Formula	System	Method	Remark	Energy penalty for interstitial occupancy by N relative to its most stable state there [eV]
N diffusion along the coincidence interface of Cu(111) with Ru(0001)	matched at 13:12 surface cells, rotated by 16.1°, Ru strained by -2.7% and -2.7%	RPBE	the same calculation in r2SCAN missed its lab check; an idealized interface	0.00